Computed values

| compound | symmetry | case | method | remark | result |
|---|---|---|---|---|---|
| Sr₂CaI₆ | - | sulfur at the iodine position (next to 2 Ca and 1 Sr) in a sheet, 1 out of 18 | r2SCAN | - | ionization energy 6.87 eV |
| RbCaSb | P4/nmm | (100) surface, 8.0 Å thick | LDA | - | ionization energy 3.12 eV |
| MgPdGa | I4mm | (100) surface, 8.1 Å thick | rev-vdW-DF2 | - | work function 4.02 eV |
| SrNi4Ga2 | I4/mcm | - | PBEsol | - | formation energy -0.33 eV/atom |
| Ta4MoCr | P4/mmm | (110) surface, 8.9 Å film | r2SCAN | - | density of states within about 0.2 eV of the Fermi level 0.895 states/eV per atom |
| Pt₅PdZn₂ | Pbam | neutral platinum vacancy defect (site 2 of 3), 32-atom supercell, elemental reference states | HSE06 | doubtful: it includes the strain energy of another functional's geometry | formation energy 1.55 eV |
| Co₂PdSi₂ | P4/mbm | (100) surface, 9.9 Å thick | PBEsol | - | density of states within about 0.2 eV of the Fermi level 0.701 states/eV per atom |
| Ca₆NiSb₂ | P6̄2m | (101̄0) surface, 21.4 Å thick | MS-PBEl | doubtful: it includes the strain energy of another functional's geometry | surface energy 0.51 J/m2 |